formula, symmetry, case, functional, remark, magnetic moment [μB per atom]
Pd2NpSi2, #139, under biaxial strain of +3.6% in the (110) plane, r2SCAN-L, not the ground state, 0.8
CuCoFe2B4, #44, -1.6% uniaxial deformation along [100], DFT (PBEsol), -, 0.2